According to transition-state theory on rev-vdW-DF2//r2SCAN+rVV10 (no better than guessing on published processes), the initial uptake of MoO2Cl2 after the inhibitor benzotriazole (100 Pa; a full layer wherever it stays) on bare Mo(110) versus amorphous SiO2 with 4.1 OH per nm² (precursor at 10 Pa) (remark: this method missed its lab check on sticking probabilities; first steps on ideal surfaces, not a film's selectivity; one patch of a glass that a learned potential made; the slab has a lower form; this approach missed its lab check on selectivity; uptake on Mo(110) may be too high; uptake on SiO2 may be too low) has a log10 uptake rate on Mo(110) minus log10 uptake rate on SiO$_2$ at 250 °C of 7.8 and a log10 uptake rate on Mo(110) minus log10 uptake rate on SiO$_2$ at 400 °C of 7.0.